Simulation summary

Calculations on NdBr2F (R3m) with r2SCAN+rVV10 yield a hole mass (in the ab plane) of 2.7 m_e and a hole mass (along c) of 0.50 m_e.
With r2SCAN+rVV10, we obtain for Cs2SrCuCl6 (I4/mmm) a hole mass (in the ab plane) of 26 m_e and a hole mass (along c) of 3.5 m_e.
Calculations on CuAu-type CuInS2 with r2SCAN yield a hole mass (in the ab plane) of 0.88 m_e and a hole mass (along c) of 1.0 m_e. In experiments on CuInS2 (roquesite, I-42d), the hole mass is 1.3 m_e (Hall effect).
With r2SCAN+rVV10, we obtain for C13H18BrNO2 (P21) a hole mass (along a) of 4.5 m_e and a hole mass (along b) of 5.7 m_e.